CsCa(CO3)F [P-62m, no. 189]
functional: DFT (r2SCAN)
phonon frequency ω of the mode with the highest Raman intensity: 155 cm^-1
strongest Raman peak area as % of total spectral area: 30
scattering efficiency per unit path length and solid angle of the strongest Raman peak: 27 ×10⁻⁹ per cm per sr
total Raman scattering efficiency: 90 ×10⁻⁹ per cm per sr
Tr(ε_∞)/3: 2.50

Ba2Cu2AlF12 [P-1, no. 2]
functional: DFT (r2SCAN)
remark: without LO-TO splitting
highest optical phonon frequency at Γ: 638 cm^-1

spinel ZnSc2S4, electrons as charge carriers
functional: r2SCAN + spin-orbit coupling
remark: The undoped crystal's own electrons and holes change the coefficient by 10 μV/K or more up to 10¹⁸ per cm³ at 900 K, and the second set's often at heavier doping and lower temperature too. Those values hang on the gap, and on giving electrons and holes the same relaxation time. r2SCAN usually makes a gap too narrow. HSE06 gives these bands a gap of 1.53 eV
Seebeck coefficient at 900 K and a carrier concentration of 1e+18 cm⁻³: -460 μV/K
Seebeck coefficient at 900 K and a carrier concentration of 1e+19 cm⁻³: -300 μV/K
Seebeck coefficient at 900 K and a carrier concentration of 1e+20 cm⁻³: -131 μV/K

CsCl-type cesium auride [Pm-3m, no. 221], electrons as charge carriers
functional: r2SCAN + spin-orbit coupling
maximum S²σ/τ at 300 K: 7.6 ×10¹⁰ W/(m K² s)
maximum S²σ/τ at 600 K: 23 ×10¹⁰ W/(m K² s)
maximum S²σ/τ at 900 K: 44 ×10¹⁰ W/(m K² s)